Simulation summary

With r2SCAN+rVV10, we obtain for elemental manganese (Mn) (space group #225) (remark: doubtful) a DOS near EF (about ±0.2 eV) of 1.319 states/eV per atom, an average vF of 4.286 10⁵ m/s, a G_VRH of 138.8 GPa, a Young's modulus (Voigt–Reuss–Hill average) of 363.1 GPa, a second-order elastic constant C11 of 428.4 GPa and a second-order elastic constant C12 of 257.7 GPa. In the lab, Mn (complex cubic, I-43m) shows a Young's modulus of 191 GPa (polycrystal). In the lab, Mn (α, cubic, I-43m) shows a shear modulus of 78 GPa. With DFT (PBEsol), we obtain for Sr2Hg4CdAl (space group #166) a DOS near EF (about ±0.2 eV) of 0.426 states/eV per atom. With DFT-LDA, we obtain for SbGaP2 (space group #59) (remark: doubtful) a DOS near EF (about ±0.2 eV) of 0.340 states/eV per atom. Calculations on W3GePb5 (space group #42) with r2SCAN meta-GGA yield a DOS near EF (about ±0.2 eV) of 0.613 states/eV per atom. Calculations on lanthanum aluminum germanide (LaAlGe) (space group #109) (uniaxial strain ε = +0.75% along [110]) with DFT (PBEsol) yield a DOS near EF (about ±0.2 eV) of 0.233 states/eV per atom. With DFT (PBE), we obtain for NbW7 (space group Im-3m) (on the lattice of NbAg7) a DOS near EF (about ±0.2 eV) of 0.466 states/eV per atom. Calculations on Co3NiSi4 (space group #146) (under biaxial strain of +1.5% in the (0001) plane) with DFT (PBEsol) yield a DOS near EF (about ±0.2 eV) of 0.391 states/eV per atom, an E_strain of 6.190 meV/atom and a mean biaxial stress (tension positive) of 6.183 GPa. With revPBE, we obtain for a 2D sheet of FeBi2Se4 (strained +3% along both in-plane axes) a DOS near EF (about ±0.2 eV) of 0.503 states/eV per atom, a spin polarization near EF of -88.64 % and a largest local magnetic moment (spin contribution) of 3.310 Bohr magnetons. Calculations on gold (Au) (space group #229) with DFT (PBE) yield a DOS near EF (about ±0.2 eV) of 0.294 states/eV per atom and an average vF of 13.67 10⁵ m/s. With SCAN, we obtain for TeO2Se (space group P4/mmm) (on the lattice of WO2Se) a DOS near EF (about ±0.2 eV) of 0.665 states/eV per atom and an average vF of 3.359 10⁵ m/s. Calculations on Ti2ZrTaSi4 (space group Pm) with DFT (PBE) yield a DOS near EF (about ±0.2 eV) of 0.461 states/eV per atom. With r2SCAN meta-GGA, we obtain for HfCoCuAl (space group #25) (lattice fixed to that of TiCoCuAl) a DOS near EF (about ±0.2 eV) of 0.561 states/eV per atom and an average vF of 4.338 10⁵ m/s. Calculations on Nb4ZrCN4 (space group R3m) (at 7.5 GPa) with DFT-LDA yield a DOS near EF (about ±0.2 eV) of 0.448 states/eV per atom. Calculations on NbReS2Se2 (space group R3m) (+2% biaxial strain in the (0001) plane) with DFT (PBE) (remark: doubtful: the average over energy may be far from the value at the Fermi level itself, and can even change the other way) yield a DOS near EF (about ±0.2 eV) of 0.657 states/eV per atom. Calculations on B2 FeCo (space group #221) with SCAN yield a DOS near EF (about ±0.2 eV) of 0.387 states/eV per atom, an average vF of 6.143 10⁵ m/s, a spin polarization near EF of -32.40 % and a largest local magnetic moment (spin contribution) of 2.960 Bohr magnetons. When it is measured, the ordered moment is 2.8 μB (for Fe, ordered alloy, approximate, neutron diffraction and magnetization). With AM05, we obtain for PdNi (space group #187) (under biaxial strain of +1.5% in the (10-10) plane) a DOS near EF (about ±0.2 eV) of 1.954 states/eV per atom, an average vF of 2.192 10⁵ m/s, a spin polarization near EF of -81.55 %, a largest local magnetic moment (spin contribution) of 0.871 Bohr magnetons, an E_strain of 5.469 meV/atom and a mean biaxial stress (tension positive) of 4.462 GPa. With r2SCAN meta-GGA, we obtain for HfW2MoN4 (space group P-3m1) (+3% biaxial strain in the (10-10) plane) a DOS near EF (about ±0.2 eV) of 0.354 states/eV per atom, an E_strain of 39.91 meV/atom and a mean biaxial stress (tension positive) of 19.79 GPa. Calculations on Ba2NbSnSe6 (space group P4/mmm) with RPBE (remark: doubtful) yield a DOS near EF (about ±0.2 eV) of 0.244 states/eV per atom. Calculations on cubic Laves phase yttrium dialuminide ((001) plane strained biaxially by +1%, remaining dimensions unchanged) with DFT (PBEsol) yield a DOS near EF (about ±0.2 eV) of 0.600 states/eV per atom. With DFT (PBEsol), we obtain for Ni6SiGe2 (space group P-6) a DOS near EF (about ±0.2 eV) of 0.417 states/eV per atom. Calculations on In3GaSb4 (space group #156) (under biaxial strain of +4.5% in the (0001) plane) with DFT (PBEsol) (remark: doubtful) yield a DOS near EF (about ±0.2 eV) of 0.068 states/eV per atom and an E_strain of 35.66 meV/atom. Calculations on Ag2CuSn (space group #25) with DFT (PBEsol) yield a DOS near EF (about ±0.2 eV) of 0.278 states/eV per atom. With DFT (PBE), we obtain for VMgAs (space group Fmm2) a DOS near EF (about ±0.2 eV) of 0.957 states/eV per atom, a spin polarization near EF of 17.89 % and a largest local magnetic moment (spin contribution) of 0.931 Bohr magnetons. With DFT (PBEsol), we obtain for HfZr2N3 (space group #164) a DOS near EF (about ±0.2 eV) of 0.301 states/eV per atom, a G_VRH of 165.8 GPa, a Young's modulus (Voigt–Reuss–Hill average) of 414.3 GPa, a second-order elastic constant C11 of 485.4 GPa, a second-order elastic constant C12 of 151.5 GPa and a second-order elastic constant C13 of 191.4 GPa. Calculations on Cu3Al5 (space group #6) (under biaxial strain of -1.2% in the (001) plane) with DFT-LDA yield a DOS near EF (about ±0.2 eV) of 0.289 states/eV per atom. Calculations on Na3Ag2 (space group #123) with r2SCAN+D3(BJ) yield a DOS near EF (about ±0.2 eV) of 0.266 states/eV per atom. Calculations on Fe2PtNi5 (space group #123) with r2SCAN meta-GGA yield a DOS near EF (about ±0.2 eV) of 0.595 states/eV per atom, a spin polarization near EF of -55.34 % and a largest local magnetic moment (spin contribution) of 3.240 Bohr magnetons. With PBE+D3(BJ), we obtain for CuAlNCl (space group R3m) a DOS near EF (about ±0.2 eV) of 0.470 states/eV per atom. Calculations on Sc6MgCdC2 (space group #225) (under biaxial strain of +1.5% in the (001) plane) with DFT (PBE) yield a DOS near EF (about ±0.2 eV) of 1.240 states/eV per atom and a mean biaxial stress (tension positive) of 2.133 GPa. With DFT-LDA, we obtain for CrTaS4 (space group P-6m2) a DOS near EF (about ±0.2 eV) of 0.426 states/eV per atom. With r2SCAN meta-GGA, we obtain for HfZrN (space group #65) (uniaxial strain ε = +1% along [010]) a DOS near EF (about ±0.2 eV) of 0.415 states/eV per atom, an E_strain of 1.497 meV/atom and a uniaxial stress (tension positive) of 2.956 GPa. With DFT (PBE), we obtain for HfVN2 (space group #59) a DOS near EF (about ±0.2 eV) of 0.487 states/eV per atom, a G_VRH of 146.0 GPa, a Young's modulus (Voigt–Reuss–Hill average) of 372.1 GPa, a Poisson's ratio (Voigt–Reuss–Hill average) of 0.274, an aggregate compressional wave velocity VP of 6.695 km s⁻¹ and a transverse wave speed cT in a polycrystalline solid of 3.735 km s⁻¹.